Computed values

HSE predicts that chalcopyrite BeCN<sub>2</sub> has a cell volume per atom of 6.0 A^3/atom.